rev-vdW-DF2//r2SCAN+rVV10 gives the etch step *OH + *OH → *O + H2O(g) (H2O forming from OH and a neighbouring OH; once the site has reacted with 2 HCl) on adsorbate-free bixbyite Y2O3(111) (1.94 nm² cell) (remark: not checked against measurements; the initial surface may have a lower form; the saddle may be that of another motion) an activation barrier of 2.07 eV and a reverse barrier (from the adsorbed products) of 0.08 eV.
RPBE//r2SCAN+rVV10 predicts that the reaction Ga(C2H5)2* → GaC2H5* + H* + C2H4(g) (β-hydride elimination; the group's β H atom goes to a surface As atom that is two bonds from its site) at a threefold atom at the trench's edge and the dimer atom that it bears (Ga-H and As-Ga(C2H5)2) on β2(2×4) GaAs (001) slab with an otherwise bare surface (2.55 nm² cell) (remark: not checked against measurements) has an activation barrier (largest rise from a minimum to a saddle) of 2.24 eV, a reverse barrier (from the adsorbed products) of 0.51 eV and an overall barrier (largest rise from any state to a later one, desorption included) of 2.24 eV.
rev-vdW-DF2//r2SCAN+rVV10 predicts that the etch step *Al + *OH + HF(g) + HF(g) → *Al-F + HF(g) + H2O(g) (HF turning OH into H2O, with a second HF as the proton's relay) on hydroxylated α-Al2O3(1-102), with 4.1 terminal OH and 4.1 bridging OH per nm² (1.22 nm² cell) (remark: not checked against measurements; a higher saddle may lie on the way; a lower path may exist; the saddle covers only a later part of the step) has an activation barrier (from the start of the path) of 0.56 eV, a transition-state energy (relative to the separated reactants) of -1.86 eV and an overall barrier (largest rise from any state to a later one, desorption included) of 2.63 eV.
RPBE//r2SCAN+rVV10 predicts that the reaction Si-H* + Zr(MeCp)2Me(OMe) → Si-Zr(MeCp)2(OMe)* + CH4 (ligand exchange on a hydrogen-ended surface) on Si(100)-(2×1), with one H on each dimer atom (1.18 nm² cell) (remark: not checked against measurements; crowded by its periodic images) has an activation barrier (from the adsorbed state) of 1.71 eV, a transition-state energy (relative to the separated reactants) of 2.17 eV, a reverse barrier (from the adsorbed products) of 1.70 eV and an overall barrier (largest rise from any state to a later one, desorption included) of 2.17 eV.
RPBE//r2SCAN+rVV10 predicts that the etch step (*Ge)GeCl3 → *GeCl + GeCl2(g) (GeCl2 leaving; once the site has reacted with 2 HCl) on H-terminated Ge(111) (one H per surface Ge atom) (1.25 nm² cell) (remark: r2SCAN+rVV10 missed its lab check on barriers) has an activation barrier of 0.53 eV and an overall barrier (largest rise from any state to a later one, desorption included) of 0.53 eV.
ωB97M-V//r2SCAN+rVV10 gives the reaction H2O(g) + C2H5* → OH* + C2H6(g) (exchange with a surface group; the molecule's H atom bonds to the surface group's C atom, and the rest of the molecule stays on the surface) at a surface Ga atom on otherwise clean GaN(11-20) surface (a neighbouring N bears H, 1.14 nm² cell) (remark: not checked against measurements) an activation barrier (from the adsorbed state) of 1.52 eV, a transition-state energy (relative to the separated reactants) of 0.03 eV and a reverse barrier (from the adsorbed products) of 0.68 eV.
RPBE//r2SCAN+rVV10 gives the reaction SnH4(g) → SnH3* + H* (dissociative adsorption; SnH3 goes to the Sn atom and H to the Ge atom) at the two atoms of one dimer (bare Ge and bare Sn) on clean Ge(001)-(2×1) (2.56 nm² cell) (remark: r2SCAN+rVV10 missed its lab check on barriers; one fragment hasn't reached its own site) an activation barrier (from the adsorbed state) of 0.18 eV, a transition-state energy (relative to the separated reactants) of 0.21 eV and an overall barrier (largest rise from any state to a later one) of 0.21 eV.
HSE06-D3(BJ)//r2SCAN+rVV10 gives the reaction O-H* + SiF4 → O-SiF3* + HF (first ligand exchange) on low-cristobalite SiO2(101) carrying 4.9 single (Q³) SiOH groups per 100 Å² (1.63 nm² cell) (remark: r2SCAN+rVV10 missed its lab check on barriers) an activation barrier (from the adsorbed state) of 0.86 eV, a transition-state energy (relative to the separated reactants) of 0.54 eV, a reverse barrier (from the adsorbed products) of 0.87 eV and an overall barrier (largest rise from any state to a later one, desorption included) of 0.86 eV.
ωB97M-V//r2SCAN+rVV10 predicts that the reaction H* + H* → H2(g) (recombinative desorption) at two bonded surface atoms (B-H and N-H) on otherwise clean GaN(10-10) surface (1.32 nm² cell) (remark: r2SCAN+rVV10 missed its lab check on barriers) has an activation barrier of 2.19 eV and a reverse barrier (from the adsorbed products) of 1.51 eV.
HSE06-D3(BJ)//r2SCAN+rVV10 gives the reaction BH3(g) → BH2* + H* (dissociative adsorption) at two bonded surface atoms (bare C and bare C) on otherwise H-terminated diamond (110) surface (1.07 nm² cell) (remark: r2SCAN+rVV10 missed its lab check on barriers) an activation barrier (from the adsorbed state) of 0.03 eV, a transition-state energy (relative to the separated reactants) of -1.47 eV and a reverse barrier of 1.83 eV.
rev-vdW-DF2//r2SCAN+rVV10 gives the reaction W(CO)6 → W(CO)5* + CO (neutral ligand's displacement) on hydroxylated (-111) surface of monoclinic HfO2, bearing 2.3 terminal and 2.3 bridging OH groups per square nanometre (1.31 nm² cell) (remark: not checked against measurements; a more strongly bound state lies off this path; the barrier may be largely the molecule's release from another site) an activation barrier (from the adsorbed state) of 1.34 eV and an overall barrier (largest rise from any state to a later one, desorption included) of 1.34 eV.
RPBE//r2SCAN+rVV10 gives the ligand transfer F* + Zn(CH3)2 → CH3* + ZnF(CH3), which hands CH3 to a top Hf atom (originally bonded to 6 F) on HfF4(100) surface (1.52 nm² cell) (remark: r2SCAN+rVV10 missed its lab check on barriers; the saddle covers only part of the step; the saddle may be that of another motion) an activation barrier (from the adsorbed state) of 0.23 eV, a transition-state energy (relative to the separated reactants) of 0.51 eV, a reverse barrier (from the adsorbed products) of -0.02 eV and an overall barrier (largest rise from any state to a later one, desorption included) of 1.26 eV.
rev-vdW-DF2//r2SCAN+rVV10 gives the reaction InMe2* → InMe* + Me* (further dissociation; following InMe3 → InMe2* + Me*; the grafted In is bonded to two O of the surface) on clean (10-10) facet of wurtzite-phase ZnO (1.34 nm² cell) (remark: not checked against measurements) an activation barrier of 0.58 eV.
RPBE//r2SCAN+rVV10 gives the etch step (*N)2(*NH)SiF + HF(g) + NH3(g) → (*N)(*NH)SiF2 + *NH + NH3(g) (HF breaking the Si-N back bond (to *N), with NH3 as the proton's relay) on amorphous Si3N4 with 4.3 NH2 and 4.3 NH per nm² (at the Si that starts bonded to F at 1.61, N at 1.70, N at 1.78 and N at 1.82 Å, whose 1.78 Å bond breaks, 1.16 nm² cell) (remark: r2SCAN+rVV10 missed its lab check on barriers; a higher saddle may lie on the way; its edge-sharing tetrahedra may be unusually reactive; one patch of a glass that a learned potential made; one site of one small amorphous model; other bonds change too; the saddle covers only part of the step; the surface is metastable, as it has a lower form) an activation barrier (from an intermediate) of 2.53 eV, a transition-state energy (relative to the separated reactants) of 0.68 eV and a reverse barrier (from an intermediate) of 1.90 eV.
rev-vdW-DF2//r2SCAN+rVV10 gives the reaction GaCl(g) + H* → GaHCl* (insertion in a surface bond) at a surface N atom on H-precovered InN(000-1) (H on three top atoms in four, 1.30 nm² cell) (remark: not checked against measurements) an activation barrier (from the adsorbed state) of 1.87 eV, a transition-state energy (relative to the separated reactants) of 0.40 eV and a reverse barrier of 0.87 eV.
HSE06-D3(BJ)//r2SCAN+rVV10 gives the reaction GeH4(g) → GeH3* + H* (dissociative adsorption; GeH3 goes to the In atom and H to the P atom) at two bonded surface atoms (bare In and bare P) on InP(110) surface without adsorbates (1.47 nm² cell) (remark: r2SCAN+rVV10 missed its lab check on barriers) an activation barrier (from the adsorbed state) of 1.32 eV, a transition-state energy (relative to the separated reactants) of 0.85 eV, a reverse barrier of 1.42 eV and an overall barrier (largest rise from any state to a later one) of 1.32 eV.